Within hybrid DFT (HSE06), a vacant oxygen site (Va_O) in theta-alumina (charge state -1, total spin 1/2, O site with CN = 3 (avg. O–Al 1.79 Å), point group ≈ Cs) is found to have a net spin on all the Al atoms of 0.69 electrons and a net spin on all the O atoms of 0.31 electrons.